Calculated properties

With v2-sregTM, we obtain for TiCo7 [P-6m2] (-0.75% biaxial strain in the (0001) plane) (remark: doubtful) a net magnetization of 1.1 μB per atom.
With r2SCAN+D3(BJ), we obtain for C7H4F2Se [P21/m] (remark: doubtful) an electron effective mass of 1.65 mₑ.
With HSE06, we obtain for CsAlS2 [C2/c] (on the lattice of CsAlSe2) a calculated Eg^dir of 4.120 eV, a VRH shear modulus G of 4.78 GPa, a Young's modulus (Voigt–Reuss–Hill average) of 12.15 GPa, a Poisson's ratio from the Hill-averaged bulk and shear moduli of 0.270, a polycrystalline longitudinal elastic wave velocity vl of 2.409 km/s and a shear sound speed (polycrystalline) of 1.353 km/s.
Calculations on AlMnSb2O8 [Cmmm] with r²SCAN yield a mass density of 5.841 g/cc, a mean distance to the closest neighbouring atom of 1.941 Å, a length of lattice vector a of 6.357 Å, a cell parameter along the b axis of 6.749 Å, a c of 6.009 Å and an average nearest-neighbor distance at the 6-coordinate Al site of 1.938 Å.